Computed values

## reaction Mo((CH3)3CN)2(CH3NCH2)(N(CH3)2)* → Mo((CH3)3CN)2(N(CH3)2)* + CH3NCH2* on Si-terminated hexagonal MoSi2(10-11)
optB88-vdW//rev-vdW-DF2 results
remark: the same calculation in rev-vdW-DF2 missed its lab check; only an estimate, as no saddle converged
transition-state energy relative to the adsorbed reactant: 0.81 eV

## CHC(a) → CH(a) + C(a), CoSi2(111), Si termination
rev-vdW-DF2 results
remark: this method missed its lab check
transition-state energy relative to the adsorbed reactant: 1.87 eV

## elementary step Al(CH3CH(CH2)CH3)3I* → Al(CH3CH(CH2)CH3)2I* + CH3CH(CH2)CH3* over the Al-terminated (110) surface of Al3Ti
rev-vdW-DF2 results
remark: this method missed its lab check
transition-state energy relative to the adsorbed reactant: 0.94 eV

## Si2H6* decomposition to SiH3SiH2* + H* over Ni/Si-terminated NiSi(111) with 2.6 atoms/nm² of predeposited silicon, 1.16 nm² cell
optB88-vdW//rev-vdW-DF2 results
remark: the same calculation in rev-vdW-DF2 missed its lab check on clean surfaces' barriers
transition-state energy relative to the adsorbed reactant: 0.33 eV
activation energy of the reverse reaction from the separately adsorbed products: 1.08 eV
transition-state energy referenced to the vapor-phase reactant: -0.15 eV

## reaction RuO(PhEt)* → RuO* + PhEt* on Ru(10-15), PhEt: ethylbenzene
rev-vdW-DF2 results
remark: this method missed its lab check; the barrier may be too low, as DFT didn't follow the whole path
transition-state energy relative to the adsorbed reactant: 0.28 eV

## loss of one H from AlH3(N(CH3)3)* to form AlH2(N(CH3)3)* and H* on rhodium (111)
optB88-vdW//rev-vdW-DF2 results
remark: the same calculation in rev-vdW-DF2 missed its lab check; it probably has a faster way to split
transition-state energy relative to the adsorbed reactant: 0.05 eV
transition-state energy referenced to the vapor-phase reactant: -3.78 eV

## the reaction C2H5* → C2H4* + H* on Ni-terminated δ-Ni2Si(100) (axes b < a < c)
rev-vdW-DF2 results
remark: this method missed its lab check
transition-state energy relative to the adsorbed reactant: 0.24 eV

## the reaction Al(CH3CH(CH2)CH3)2F* → Al(CH3CH(CH2)CH3)2* + F* on Al-terminated Al3Ta(110)
rev-vdW-DF2 results
remark: this method missed its lab check; the top lies below the separated reactants or products
transition-state energy relative to the adsorbed reactant: 0.65 eV
transition-state energy referenced to the vapor-phase reactant: -1.28 eV

## the reaction BHOC(CF3)(CHC(CF3)(O))* → BOC(CF3)(CHC(CF3)(O))* + H* on Cu(111)
optB88-vdW//rev-vdW-DF2 results
remark: the same calculation in rev-vdW-DF2 missed its lab check
transition-state energy relative to the adsorbed reactant: 0.57 eV

## the reaction Mo(CH2CHCH2)Cp(CO)2* → Mo(CH2CHCH)Cp(CO)2* + H* on Mo(110) precovered with 1.7 CH2CHCH2 per nm², 1.75 nm² cell
r²SCAN+rVV10//rev-vdW-DF2 results
remark: the same calculation in rev-vdW-DF2 missed its lab check on clean surfaces' barriers; an adsorbed state may be short-lived
transition-state energy relative to the adsorbed reactant: 0.49 eV

## the reaction Al(CH3)2Cl2* → Al(CH3)Cl2* + CH3* on Al/Rh-terminated RhAl(110)
optB88-vdW//rev-vdW-DF2 results
remark: the same calculation in rev-vdW-DF2 missed its lab check
transition-state energy relative to the adsorbed reactant: 0.29 eV

## surface reaction MoO(HCl)(NH)(ads) → MoO(NH)(ads) + HCl(ads) on Mo/N-terminated β-Mo2N(001)
RPBE//rev-vdW-DF2 results
remark: the barrier may be far too high, as the path may not begin at the reactant's lowest pose; only an estimate, as no saddle converged
transition-state energy relative to the adsorbed reactant: 0.94 eV